Calculated properties

TiCo in Pnma, (100) surface, 13.0 Å film / HSE06 / average DOS within approximately ±0.2 eV of the Fermi level: 0.497 states/eV per atom
GaTa$_{2}$C MAX phase in P6$_{3}$/mmc, hexagonal, zirconium incorporated on the tantalum sublattice (Zr$_{Ta}$), 1 in every 16 substituted / HSEsol / average DOS within approximately ±0.4 eV of the Fermi level: 0.280 states/eV per atom